Computed values

[PW91] beryllium zinc sulfide BeZnS2 [P-4m2]: calculated direct band gap = 3.198 eV